First-principles data

Within HSE06 ΔSCF on r2SCAN+rVV10 geometries, a surface C atom (bonded to 3 Si, and to Si of the adsorbate; 0.1 Å above the adsorbate-free surface's top heavy atom) beside reacted SiMe3(NMe2) (split into C4H12NSi (on C and Si) and CH3 (on Si)) on bare 4H-SiC(11-20) (coverage 0.93 per nm²) (remark: its lab check passed, but had no case like this; other products may be lower) is found to have a binding energy E_b of the carbon 1s level with respect to the vacuum level of the surface without adsorbates (calibrated to one measured line) of 288.70 eV and a C 1s binding energy shift relative to the substrate peak of 0.80 eV.

Within r²SCAN, MgZnO2 in space group Pmc2₁ with 3.12% Zr substitution on the Mg sublattice, 6.6×10²⁰ cm⁻³ (neutral dopants arranged periodically in an ordered alloy, fixed undoped r2SCAN cell, without spin-orbit interaction) (remark: not checked against measurements) is found to have a mean energy of the second-lowest Zr d level in the conduction band relative to the VBM of 5.53 eV, an onset of the second-lowest Zr d-derived conduction-band level above the VBM of 5.32 eV, an E_top of the second-lowest Zr d conduction-band level − E_VBM of 6.19 eV, a second-lowest CB Zr d level occupation of 0.0 % and a fraction of the second-lowest Zr d conduction-band state localized on Zr of 36 %.

An O atom (bonded to 3 In at 2.05 to 2.07 Å) in non-crystalline In2O3 (quenched sample no. 5, free of defects) was studied in r2SCAN with semicore states (remark: such values missed their lab check; a learned potential made the glass), where its ¹⁷O QCC (C_Q) equals 6.38 MHz.

Within HSE06 (partly with r2SCAN force constants) + T-matrix, Mg-site Pt (Pt_Mg) in MgO (net charge +2 e) (remark: not checked against measurements; the defect's scattering is probably a little low; a charged defect's resonance can depend on the cell's size) is found to have a lowest resonance frequency of phonon scattering from scattering phase shifts, sharp and broad resonances alike of 4.6 THz.